Simulation summary

With rev-vdW-DF2, we obtain for the elementary step CH2CHC(CCH)CHC* + * → CHCHC(CCH)CHC* + H* on Ru(10-15) a C-H distance in the transition state (breaking bond) of 1.57 Å, a magnitude of the transition state's imaginary frequency (rigid slab) of 820 cm-1, a net Bader charge on the adsorbate in the transition state of -1.50 e and a zero-point correction to the forward barrier of -0.11 eV.
Calculations on the reaction CH2CCCCH* + O* → CHCCCCH* + OH* on Mo(110) with rev-vdW-DF2 yield a C-H distance in the transition state (breaking bond) of 1.51 Å, a H-O distance in the transition state (forming bond) of 1.25 Å, a magnitude of the transition state's imaginary frequency (rigid slab) of 1515 cm-1, a net Bader charge on the adsorbate in the transition state of -3.28 e and a zero-point correction to the forward barrier of -0.17 eV.
Calculations on the elementary step CH3NHCHCH2* + * → CH3NHCCH2* + H* on Rh(111) with rev-vdW-DF2 yield a C-H distance in the transition state (breaking bond) of 1.54 Å, a magnitude of the transition state's imaginary frequency (rigid slab) of 809 cm-1, a net Bader charge on the adsorbate in the transition state of -0.01 e and a zero-point correction to the forward barrier of -0.17 eV.